Computed values

We ran r2SCAN+rVV10 on the reaction Si-O + H2 → Si-H + H-O of one molecule with one Si-O bond in amorphous carbon-doped silicon oxide (SiCOH) with a methyl/Si molar ratio of one third (represented by Si$_{30}$C$_{10}$O$_{55}$H$_{30}$) (saddle-point geometry for one typical bond, originally r(Si–O) = 1.61 Å, θ(Si–O–Si) = 132°, CN(attacked Si) = 4 O, CN(leaving O) = 2 Si) (remark: the glass is a bond-switching model) and found that its magnitude of the imaginary frequency with all other glass atoms fixed is 920 cm⁻¹, its Si–O distance for the scissile bond (attacked to departing atom) is 1.83 angstrom, its internuclear distance r between the target silicon and the molecule's hydrogen atom that attacks it is 1.63 angstrom, its d(H_attacking–H_transferred) is 1.20 angstrom and its r(leaving O···transferred H) is 1.10 angstrom. When the reaction O-H* + MoO2Br2 → O-MoO2Br* + HBr at a full inhibitor layer of bis(dimethylamino)dimethylsilane (bound by SiMe2(NMe2)2 + H* → SiC4H12N* + C2H7N; 2.1 per nm²), less one molecule per cell, on a-SiO$_{2}$ (4.1 OH/nm²) (10 Pa gas pressure, 1.45 nm² cell) is calculated with transition-state theory on rev-vdW-DF2//r2SCAN+rVV10 (remark: not checked against measurements; a higher saddle may lie on the way; an unconfirmed saddle; one patch of a glass that a learned potential made; the reference layer relaxed to a lower form; the slab has a lower form; with estimated vibrations), the Arrhenius activation energy of the reaction from the adsorbed state at 400 °C is 0.77 eV, the log k (base 10, k in s⁻¹) for the surface reaction from the adsorbed state at 400 °C is 7.2, the log10 of the backward rate constant (s⁻¹) at 400 °C is 10.2 and the log10 of the reaction probability per surface collision at 400 °C is -6.2. We ran RPBE on H$_{2}$O over Mo(110) half covered by a (2×1) O adlayer in threefold hollows (not dissociated, surface concentration 0.89E14 cm-2) (remark: not checked against measurements) and found that its energy of adsorption, negative when adsorption is favorable is -0.23 eV. When the gas-phase protolysis Al(CH3CH(CH3)O)(CH3)2 + N2H4 → Al(NH2NH)(CH3)2 + CH3CH(CH3)OH is calculated with ωB97M-V//ωB97X-D3(BJ), the 298 K reaction enthalpy is 44.6 kJ mol⁻¹, the ΔG of reaction at 100 °C and 1 bar is 45.3 kJ mol⁻¹, the ΔG of reaction at 200 °C and 1 bar is 44.2 kJ mol⁻¹, the ΔG of reaction at 300 °C and 1 bar is 42.8 kJ mol⁻¹ and the ΔG of reaction at 400 °C and 1 bar is 41.0 kJ mol⁻¹. When the net deposition reaction RuCl2(CO)3 (g) + 8 Al(CH3)3 (g) -> RuAl6 (s) + 2 AlCl (g) + 3 CO (g) + 24 CH3 (g) is calculated with optB88-vdW//rev-vdW-DF2 (remark: this method missed its lab check, putting depositions too far uphill), the reaction energy (electronic) is 43.65 eV, the ΔG$_{rxn}$ (200 °C, each gas at 1 bar) is 28.72 eV, the ΔG$_{rxn}$ (300 °C, each gas at 1 bar) is 26.08 eV and the ΔG$_{rxn}$ (400 °C, each gas at 1 bar) is 23.47 eV. We ran LDA on r2SCAN+rVV10 geometries on La(Hf) substitutional point defect at the 180° domain wall with (010) wall plane in FE orthorhombic Pca2_1 Hf$_{0.5}$Zr$_{0.5}$O$_{2}$ (with the tetragonal pattern reversed and the polar layers in register, which is locally Pbca, cations ordered in planes that alternate along c, at +1% biaxial strain across the polar axis, charge -1, defect at (0, 0, 0) of the non-polar parent's cell, one defect per 53 Å² of wall, wall moving with oxygen crossing the cation plane) (remark: not checked against measurements) and found that its domain-wall propagation barrier in the absence of the defect, at equal wall area is 0.783 eV. When a surface O atom (bonded to Ga, and to C of the adsorbate; 0.2 Å below the adsorbate-free surface's top heavy atom) beside intact adsorbed CF2 on bare a-InGaZnO$_{4}$ (surface concentration Γ = 0.86 nm⁻²) is calculated with r2SCAN+rVV10 (remark: one small patch, and a learned potential made the glass; at best metastable, as a reacted form is lower; a bond of the surface opens), the O-Ga bond distance is 1.82 angstrom and the d(O–C_ads) is 1.35 angstrom. We ran r2SCAN-D4//PBE0-D3(BJ) on the gas-phase reaction ScH3 + H2O → ScH2(OH) + H2 (remark: not checked against measurements) and found that its ΔH_298K for the reaction is -198.4 kJ mol⁻¹.